Simulation summary

bare β-Si3N4(0001), reaction SiH2(NEt2)2 → SiH2(NEt2)* + NEt2* (dissociative adsorption), computational cell spanning 1.50 nm^2 / RPBE//r²SCAN+rVV10 (remark: r2SCAN+rVV10 missed its lab check on barriers) / reaction barrier with respect to the adsorbed initial state: 2.16 eV / relative energy of the TS (separated reactants = 0): 0.91 eV
α-cristobalite SiO2(101) with 4.9 single silanols per nm², reaction O-SiH2I* + N2O → O-SiHI(OH)* + N2 (oxidant's insertion; following O-H* + SiH2I2 → O-SiH2I* + HI; the grafted Si is bonded to one O of the surface), 1.63 nm² cell / RPBE//r²SCAN+rVV10 (remark: not checked against measurements) / reaction barrier with respect to the adsorbed initial state: 1.82 eV / relative energy of the TS (separated reactants = 0): 1.93 eV / E(TS) − E(adsorbed products): 5.42 eV / largest energy rise from any state to any later state along the reaction coordinate, including product desorption: 1.93 eV
Si(110) with all other surface sites terminated by H, reaction GeCl3* + H* → GeCl2* + HCl(g) (elimination from an adsorbed fragment; the group's Cl leaves with the other site's H) at two bonded surface atoms (Si-GeCl3 and Si-H), computational cell spanning 1.25 nm^2 / HSE06-D3(BJ)//r²SCAN+rVV10 with a ωB97M-V cluster correction (remark: not checked against measurements; the saddle may be that of another motion) / activation energy Ea: 2.62 eV / E(TS) − E(adsorbed products): 0.42 eV
H-covered Ge(111) with one adatom bound to each topmost Ge, etch step (*Ge)SiHF2 → *GeF + SiHF(g) (SiHF leaving), lateral cell size: 1.25 nm² / RPBE//r²SCAN+rVV10 (remark: r2SCAN+rVV10 missed its lab check on barriers; the products lie above the transition state; the saddle covers only part of the step; the saddle may be that of another motion) / reaction barrier height: 2.70 eV / overall activation barrier including desorption (largest uphill energy difference from any state to a later one): 2.92 eV
α-Al2O3(0001) bearing 15.3 bridging OH per nm² (hydroxylated), reaction O-H* + SnMe(NMe2)3 → O-SnMe(NMe2)2* + HNMe2 (first ligand exchange), computational cell spanning 1.37 nm^2 / RPBE//r²SCAN+rVV10 (remark: r2SCAN+rVV10 missed its lab check on barriers) / reaction barrier with respect to the adsorbed initial state: 1.13 eV / relative energy of the TS (separated reactants = 0): 1.58 eV / E(TS) − E(adsorbed products): 0.04 eV